Simulation summary

Compound	System	Functional	Remark	Result
Si(100)-(2×1) surface with every surface dimer terminated by one Br per atom	etch step (*Si)2SiBr2 → the surface without it + SiBr2(g) (SiBr2 leaving; once the site has reacted with 1 HBr), 1.18 nm² supercell	HSE06-D3(BJ)//r²SCAN+rVV10	r2SCAN+rVV10 missed its lab check on barriers; includes the strain of a crowded layer	activation energy 1.96 eV; reverse activation energy from the adsorbed products 0.08 eV; overall barrier including desorption (largest rise from any state to a later one) 2.72 eV
(101) surface of α-cristobalite SiO2 with a single-silanol density of 4.9 nm⁻²	etch step (*O)TiF3 + HF(g) + H2O(g) → *OH + H2O(g) + TiF4(g) (HF breaking the last Ti-O back bond, with H2O as the proton's relay; once the site has reacted with 2 HF; Ti in place of the reacting Si atom; the site also has a dative bond to *OH), cell area 1.63 nm²	HSE06-D3(BJ)//r²SCAN+rVV10	r2SCAN+rVV10 missed its lab check on barriers; a higher saddle may lie on the way; the saddle covers only a later part of the step	activation barrier (from an intermediate) 0.62 eV; barrier height relative to the separated reactants -0.63 eV; overall energy barrier (largest increase from any state to a subsequent one, including desorption) 1.79 eV
otherwise bare Si(001)-(2×1)	reaction I* + H* → HI(g) (recombinative desorption) at the two atoms of one dimer (Ge-I and Ge-H), 2.36 nm² supercell	r²SCAN+rVV10	this method missed its lab check on barriers	activation energy 1.76 eV; reverse activation energy from the adsorbed products 0.02 eV; overall energy barrier including desorption (largest rise from any state to a later one) 2.31 eV